| formula | case | method | remark | mean energy of the lowest majority-spin Ti d level in the conduction band (above the valence band edge) [eV] | bottom of the lowest majority-spin Ti d level in the conduction band (above the valence band edge) [eV] | top of the lowest majority-spin Ti d level in the conduction band (above the valence band edge) [eV] | filling of the lowest majority-spin Ti d level in the conduction band [%] | share on Ti of the lowest majority-spin Ti d level in the conduction band [%] |
|---|---|---|---|---|---|---|---|---|
| titanium-doped β-Ga2O3 (C2/m) at a doping level of 9.5×10²⁰ cm⁻³ (2.5% of the gallium sites) | neutral dopant in a periodic supercell, site coordinated by 6 O, undoped r2SCAN lattice parameters, without SOC | TASK on r2SCAN geometries | not checked against measurements | 5.07 | 4.99 | 5.16 | 0.0 | 88 |
| Ti-doped InGaZnO4 (R3m, 11.1% of In sites substituted, 1.4×10²¹ cm⁻³) | crystal with separate Ga and Zn layers, neutral dopants in a periodic supercell, undoped r2SCAN lattice parameters, without SOC | LAK on r2SCAN geometries | not checked against measurements; its carriers are neither clearly free nor bound | 2.78 | 2.65 | 2.93 | 75 | 78 |